First-principles data

We ran HSE06 on the oxygen vacancy after H addition in the near-interface region of Al2O3 (amorphous) on In2O3(001) (bixbyite) (0.0 Å away from interface 1, within the bixbyite In2O3) (remark: one site in one model; not checked against measurements) and found that its binding energy (positive if bound) relative to interstitial H 7.3 Å into the bixbyite In2O3 (Fermi level at the CBM of bixbyite In2O3) is 0.41 eV.